Calculated properties

## Ir2Zn3Sn2 (P63/mmc)
r2SCAN results
tin electric field gradient (V_zz): -2.79 ×10²¹ V/m²
asymmetry parameter of the electric field gradient at Sn: 0.00

## triclinic SbI3Br2Cl6 (#2)
r²SCAN+rVV10 results
antimony electric field gradient (V_zz): 7.62 ×10²¹ V/m²
asymmetry parameter of the electric field gradient at Sb: 0.85
magnitude of C_Q(Sb): 100 MHz
highest ν_NQR(Sb): 27.1 MHz
bromine electric field gradient (V_zz): 85.9 ×10²¹ V/m²
asymmetry parameter of the electric field gradient at Br: 0.06

## orthorhombic Sr2CaSn5 (#63)
r2SCAN results
strontium electric field gradient (V_zz): 1.48 ×10²¹ V/m²
asymmetry parameter of the electric field gradient at Sr: 0.42
magnitude of C_Q(Sr): 10.9 MHz
highest ν_NQR(Sr): 1.80 MHz
calcium electric field gradient (V_zz): -0.73 ×10²¹ V/m²
asymmetry parameter of the electric field gradient at Ca: 0.44

## C15H11NO3 (P-1)
r²SCAN+rVV10 results
nitrogen electric field gradient (V_zz): -7.53 ×10²¹ V/m²
asymmetry parameter of the electric field gradient at N: 0.10
magnitude of C_Q(N): 3.72 MHz
highest ν_NQR(N): 2.89 MHz

## cubic Hf6PtAu (#200)
r2SCAN results
hafnium electric field gradient (V_zz): 27.4 ×10²¹ V/m²
asymmetry parameter of the electric field gradient at Hf: 0.32
magnitude of C_Q(Hf): 2236 MHz
highest ν_NQR(Hf): 474 MHz
platinum electric field gradient (V_zz): 0.00 ×10²¹ V/m²
gold electric field gradient (V_zz): 0.00 ×10²¹ V/m²

## monoclinic Y4GeTe2S (#10)
r²SCAN+rVV10 results
germanium electric field gradient (V_zz): -0.88 ×10²¹ V/m²
asymmetry parameter of the electric field gradient at Ge: 0.55
magnitude of C_Q(Ge): 4.17 MHz
highest ν_NQR(Ge): 0.678 MHz
sulfur electric field gradient (V_zz): -0.80 ×10²¹ V/m²
asymmetry parameter of the electric field gradient at S: 0.74

## monoclinic V2P2O7 (#12)
r²SCAN+U results
vanadium electric field gradient (V_zz): 1.77 ×10²¹ V/m²
asymmetry parameter of the electric field gradient at V: 0.03
magnitude of C_Q(V): 2.22 MHz
highest ν_NQR(V): 0.476 MHz
phosphorus electric field gradient (V_zz): 6.55 ×10²¹ V/m²
asymmetry parameter of the electric field gradient at P: 0.02

## monoclinic NiP4O12 (#15)
r²SCAN+U results
nickel electric field gradient (V_zz): -6.13 ×10²¹ V/m²
asymmetry parameter of the electric field gradient at Ni: 0.34
magnitude of C_Q(Ni): 24.0 MHz
highest ν_NQR(Ni): 12.2 MHz

## Sr2HfSe4 (Pbam)
r²SCAN+rVV10 results
strontium electric field gradient (V_zz): -4.42 ×10²¹ V/m²
asymmetry parameter of the electric field gradient at Sr: 0.88
magnitude of C_Q(Sr): 32.6 MHz
highest ν_NQR(Sr): 5.07 MHz
hafnium electric field gradient (V_zz): -20.7 ×10²¹ V/m²
asymmetry parameter of the electric field gradient at Hf: 0.30

## trigonal CsNaCeF6 (#163)
r2SCAN results
cesium electric field gradient (V_zz): -3.45 ×10²¹ V/m²
asymmetry parameter of the electric field gradient at Cs: 0.00
magnitude of C_Q(Cs): 0.286 MHz
highest ν_NQR(Cs): 0.061 MHz
sodium electric field gradient (V_zz): 0.20 ×10²¹ V/m²
asymmetry parameter of the electric field gradient at Na: 0.00

## monoclinic CdReO4Br (#12)
r2SCAN results
cadmium electric field gradient (V_zz): 5.46 ×10²¹ V/m²
asymmetry parameter of the electric field gradient at Cd: 0.26
rhenium electric field gradient (V_zz): 2.14 ×10²¹ V/m²
asymmetry parameter of the electric field gradient at Re: 0.01
magnitude of C_Q(Re): 100 MHz
highest ν_NQR(Re): 30.1 MHz

## Cs2Pb2Ti2O7 (P-3m1)
r2SCAN results
titanium electric field gradient (V_zz): 3.07 ×10²¹ V/m²
asymmetry parameter of the electric field gradient at Ti: 0.00
magnitude of C_Q(Ti): 18.3 MHz
highest ν_NQR(Ti): 3.93 MHz

## tetragonal MgZn4Al2 (#139)
r2SCAN results
magnesium electric field gradient (V_zz): 0.55 ×10²¹ V/m²
asymmetry parameter of the electric field gradient at Mg: 0.00
magnitude of C_Q(Mg): 2.64 MHz
highest ν_NQR(Mg): 0.793 MHz
zinc electric field gradient (V_zz): -1.14 ×10²¹ V/m²
asymmetry parameter of the electric field gradient at Zn: 0.30

## tetragonal Sn5Te4S (#139)
r²SCAN+rVV10 results
sulfur electric field gradient (V_zz): 2.06 ×10²¹ V/m²
asymmetry parameter of the electric field gradient at S: 0.00
magnitude of C_Q(S): 3.45 MHz
highest ν_NQR(S): 1.72 MHz

## hexagonal SrAgP (#187)
r2SCAN results
strontium electric field gradient (V_zz): -2.03 ×10²¹ V/m²
asymmetry parameter of the electric field gradient at Sr: 0.00
magnitude of C_Q(Sr): 14.9 MHz
highest ν_NQR(Sr): 2.49 MHz
silver electric field gradient (V_zz): 24.1 ×10²¹ V/m²
asymmetry parameter of the electric field gradient at Ag: 0.00

## RbAgHfTeSeS (P21/m)
r²SCAN+rVV10 results
selenium electric field gradient (V_zz): 9.09 ×10²¹ V/m²
asymmetry parameter of the electric field gradient at Se: 0.94
sulfur electric field gradient (V_zz): -2.15 ×10²¹ V/m²
asymmetry parameter of the electric field gradient at S: 0.80
magnitude of C_Q(S): 3.62 MHz
highest ν_NQR(S): 1.99 MHz